First-principles data

Nb2SrO6 (C2/c, No. 15)
functional: G0W0 from r2SCAN (with r2SCAN's spin-orbit coupling added)
calculated least direct gap by G0W0 with spin-orbit coupling: 5.05 eV
calculated excess of the least direct gap over the band gap by G0W0 with spin-orbit coupling: 0.07 eV

TaRuSb (F-43m)
functional: G0W0 from r2SCAN (with r2SCAN's spin-orbit coupling added)
calculated least direct gap by G0W0 with spin-orbit coupling: 2.01 eV
calculated excess of the least direct gap over the band gap by G0W0 with spin-orbit coupling: 1.09 eV

churchite-(Y) (YPO4·2H2O)
functional: G0W0 from r2SCAN (with r2SCAN's spin-orbit coupling added)
calculated least direct gap by G0W0 with spin-orbit coupling: 9.35 eV
calculated excess of the least direct gap over the band gap by G0W0 with spin-orbit coupling: 0.06 eV